Compound & Space group & System & Theory & Remark & Result \\
\hline
TiO$_2$ (titanium dioxide) & Pnma, #62 & (010) biaxial strain, ε$_∥$ = +4.5%, ε$_⊥$ = 0 & PBEsol & doubtful: the cells may differ in a second way, such as a distortion that only some of them made, so their differences needn't come from the stated change & minimum first-shell coordination distance d$_{min}$ of O 1.856 angstrom; maximum distance from O to its first-shell neighbors 2.078 angstrom \\
AgCu$_7$O$_4$ & C2/m, #12 & - & PBEsol & - & minimum first-shell coordination distance d$_{min}$ of O 1.814 angstrom; maximum distance from O to its first-shell neighbors 1.848 angstrom \\
HfTi$_3$O$_8$ & P2, #3 & - & PBE & - & minimum first-shell coordination distance d$_{min}$ of O 1.869 angstrom; maximum distance from O to its first-shell neighbors 2.178 angstrom \\
GaAlO$_3$ & P2$_1$, #4 & - & PBEsol & - & minimum first-shell coordination distance d$_{min}$ of O 1.699 angstrom; maximum distance from O to its first-shell neighbors 1.897 angstrom \\
Hf$_2$N$_2$O & C2/c, #15 & - & r2SCAN & - & minimum first-shell coordination distance d$_{min}$ of O 2.130 angstrom; maximum distance from O to its first-shell neighbors 2.312 angstrom \\
HfTiO$_4$ (hafnium titanate) & P2$_1$/c, #14 & - & PBEsol & - & minimum first-shell coordination distance d$_{min}$ of O 1.935 angstrom; maximum distance from O to its first-shell neighbors 2.093 angstrom \\
Sc$_4$O$_3$S$_3$ & P2/m, #10 & - & r2SCAN & - & minimum first-shell coordination distance d$_{min}$ of O 2.085 angstrom; maximum distance from O to its first-shell neighbors 2.315 angstrom \\
AlGa$_3$O$_6$ & Cm, #8 & - & PBEsol & - & minimum first-shell coordination distance d$_{min}$ of O 1.834 angstrom; maximum distance from O to its first-shell neighbors 2.068 angstrom \\
ZrTiO$_4$ (zirconium titanate) & P2$_1$/m, #11 & - & PBE & - & minimum first-shell coordination distance d$_{min}$ of O 1.940 angstrom; maximum distance from O to its first-shell neighbors 2.152 angstrom \\
SiO$_2$ (silica) & Cc, #9 & - & PBE & - & minimum first-shell coordination distance d$_{min}$ of O 1.617 angstrom; maximum distance from O to its first-shell neighbors 1.627 angstrom \\
HfVO$_4$ & P2$_1$/c, #14 & - & PBEsol & - & minimum first-shell coordination distance d$_{min}$ of O 1.901 angstrom; maximum distance from O to its first-shell neighbors 2.096 angstrom \\
HfZr$_3$O$_8$ & C2/m, #12 & - & PBEsol & - & minimum first-shell coordination distance d$_{min}$ of O 2.079 angstrom; maximum distance from O to its first-shell neighbors 2.104 angstrom \\
baddeleyite-type TaNO & - & - & LDA & - & minimum first-shell coordination distance d$_{min}$ of O 2.001 angstrom; maximum distance from O to its first-shell neighbors 2.140 angstrom \\
TaNbO$_5$ & C2/m, #12 & - & PBEsol & - & minimum first-shell coordination distance d$_{min}$ of O 1.887 angstrom; maximum distance from O to its first-shell neighbors 2.162 angstrom \\
Ag2GaAlO4 & C2/m & - & PBEsol & - & minimum first-shell coordination distance d$_{min}$ of O 1.926 angstrom; maximum distance from O to its first-shell neighbors 1.999 angstrom \\
PbAs$_2$Sb$_2$O$_9$ & I4/mmm, #139 & - & PBE & doubtful & minimum first-shell coordination distance d$_{min}$ of O 1.733 angstrom \\
Hf3ZrO8 & P-42m & +0.5% biaxial strain in the (001) plane & PBEsol & doubtful & minimum first-shell coordination distance d$_{min}$ of O 2.052 angstrom \\
GeSiO4 & C2 & - & PBE & - & minimum first-shell coordination distance d$_{min}$ of O 1.617 angstrom; maximum distance from O to its first-shell neighbors 1.757 angstrom \\
LaYO$_3$ (lanthanum yttrium oxide) & C2/m, #12 & - & r2SCAN & - & minimum first-shell coordination distance d$_{min}$ of O 2.170 angstrom; maximum distance from O to its first-shell neighbors 3.035 angstrom \\
TiVO$_4$ & P2$_1$/c, #14 & - & LDA & - & minimum first-shell coordination distance d$_{min}$ of O 1.878 angstrom; maximum distance from O to its first-shell neighbors 1.948 angstrom \\
MgCdPb2O4 & Pm & - & PBE & - & minimum first-shell coordination distance d$_{min}$ of O 1.941 angstrom; maximum distance from O to its first-shell neighbors 2.355 angstrom \\
CrOsO$_6$ & P4/mbm, #127 & - & r2SCAN & doubtful & minimum first-shell coordination distance d$_{min}$ of O 1.817 angstrom; maximum distance from O to its first-shell neighbors 1.867 angstrom \\
TiSi$_2$O$_6$ & C2, #5 & - & PBE & - & minimum first-shell coordination distance d$_{min}$ of O 1.632 angstrom; maximum distance from O to its first-shell neighbors 1.817 angstrom \\
Ce$_3$ZrO$_8$ & C2/m, #12 & - & PBEsol & - & minimum first-shell coordination distance d$_{min}$ of O 2.203 angstrom; maximum distance from O to its first-shell neighbors 2.753 angstrom \\
LiCuAg$_6$O$_4$ & C2, #5 & - & PBE & doubtful: the cell's symmetry or starting geometry may have kept it from a lower structure & minimum first-shell coordination distance d$_{min}$ of O 2.029 angstrom; maximum distance from O to its first-shell neighbors 2.168 angstrom \\
In$_2$V$_2$O$_3$S$_3$ & C2, #5 & - & PBE & - & minimum first-shell coordination distance d$_{min}$ of O 1.891 angstrom; maximum distance from O to its first-shell neighbors 2.144 angstrom \\
SnSi$_3$O$_8$ & C2/m, #12 & - & PBEsol & - & minimum first-shell coordination distance d$_{min}$ of O 1.764 angstrom; maximum distance from O to its first-shell neighbors 2.006 angstrom \\
Ta$_3$NbO$_{10}$ & Pm, #6 & - & PBEsol & - & minimum first-shell coordination distance d$_{min}$ of O 1.867 angstrom; maximum distance from O to its first-shell neighbors 2.203 angstrom \\
SnSi$_2$O$_6$ & C2, #5 & - & LDA & - & minimum first-shell coordination distance d$_{min}$ of O 1.614 angstrom; maximum distance from O to its first-shell neighbors 1.633 angstrom \\
MnSiCO & Cm, #8 & - & PBE & - & minimum first-shell coordination distance d$_{min}$ of O 1.766 angstrom; maximum distance from O to its first-shell neighbors 1.766 angstrom \\
WMoO$_6$ & P4mm, #99 & P = 3 GPa & PBEsol & doubtful & minimum first-shell coordination distance d$_{min}$ of O 1.718 angstrom \\
GaAl3O6 & Cm & - & PBE & - & minimum first-shell coordination distance d$_{min}$ of O 1.773 angstrom; maximum distance from O to its first-shell neighbors 2.087 angstrom \\